With rev-vdW-DF2, we obtain for a sheet of trigonal TaInPI (P3m1, #156) (layer count 1) a mean distance to the nearest neighbour of 2.619 Å, a height between the outermost atoms of 6.113 Å and a lattice constant a of 3.498 Å.

Calculations on a sheet of orthorhombic lead oxide PbO (Pmn21, #31) (2 monolayers) with PBE+D3(BJ) yield a mean distance to the nearest neighbour of 2.245 Å, a height between the outermost atoms of 8.766 Å and a mean spacing of the layers of 5.999 Å.

Calculations on the (110) surface of LaMgSi (I41md) (6.1 Å film) with DFT (LDA) yield a mean distance to the nearest neighbour of 2.736 Å, a distance between the film's outermost nuclei of 4.639 Å and a shortest distance between two atoms of 2.583 Å.

With DFT-PBEsol, we obtain for a (110) film of Ga-Bi compound GaBi (t ≈ 11 Å, outermost Bi atoms replaced with Sb) a mean distance to the nearest neighbour of 2.691 Å, a height between the outermost atoms of 9.233 Å and a distance from a replaced site to the nearest atom of the rest of the film of 2.662 Å.

With rev-vdW-DF2, we obtain for a sheet of graphite (C) (P63/mmc, #194) (3 monolayers) a mean distance to the nearest neighbour of 1.423 Å, a height between the outermost atoms of 6.685 Å and a mean spacing of the layers of 3.342 Å.

Calculations on the (001) facet of orthorhombic Th-Pd compound ThPd (Pnma, #62) (14.5 Å thick film) with DFT-r2SCAN yield a mean distance to the nearest neighbour of 2.921 Å, a distance between the film's outermost nuclei of 13.20 Å and a shortest distance between two atoms of 2.843 Å.

With DFT-PBEsol, we obtain for the (110) facet of half-Heusler HfNiSi (4.0 Å thick film) a mean distance to the nearest neighbour of 2.350 Å, a distance between the film's outermost nuclei of 1.982 Å and a shortest distance between two atoms of 2.312 Å.

With DFT-PBEsol, we obtain for the (10-11) facet of rhombohedral Y2TeO6 (R-3, #148) (14.7 Å thick film) a mean distance to the nearest neighbour of 1.969 Å, a distance between the film's outermost nuclei of 13.18 Å and a shortest distance between two atoms of 1.884 Å.